Pb2ZnSe2Te in I4/mmm by LDA => bulk modulus 57 GPa
half-Heusler MgNiBi by PET-OMAD-S (machine-learned potential) => bulk modulus 72 GPa
MgAgBi in F-43m by PBEsol => bulk modulus 60 GPa
MgSiO3 in R-3c by MACE-MPA-0+D3(BJ) (machine-learned potential) => bulk modulus 107 GPa; vs measured: MgSiO3 (pyroxene): bulk modulus 107 GPa
ordered Sr0.5Ca0.5S in P4/mmm by PBEsol => bulk modulus 57 GPa
rock-salt PbSe, under an applied pressure of 4 GPa by PBE => bulk modulus 64 GPa; vs measured: PbSe (cubic, Fm-3m) at ambient pressure: bulk modulus 47.7 GPa (from elastic constants)
Rh, under an applied pressure of 10 GPa by PET-OMAD-S (machine-learned potential) => bulk modulus 357 GPa; vs measured: Rh (fcc, Fm-3m) at ambient pressure: bulk modulus 276 GPa
AlSb, under an applied pressure of 6 GPa by PET-OMAD-S (machine-learned potential) => bulk modulus 78 GPa; vs measured: AlSb (4-coordinated, F-43m) at ambient pressure: bulk modulus 57.3 GPa
Heusler LuNi2Sn in Fm-3m by PBEsol => bulk modulus 134 GPa
TaAs in Fdd2 by PBEsol => bulk modulus 192 GPa
BeHfSi in P63/mmc by PBEsol => bulk modulus 155 GPa
LaNbSe4 in C2/c by SevenNet-0 (machine-learned potential) => bulk modulus 47 GPa